In segregated at the Σ9 (114)[1-10] symmetric tilt grain boundary in fcc Cu, solute swapped for a Cu atom 3.6 Å from the plane of the boundary, one per 1.08 nm² of boundary area
functional: r2SCAN
remark: this method missed its lab check
segregation energy relative to a substitutional site in bulk Cu (negative = favorable segregation): -0.21 eV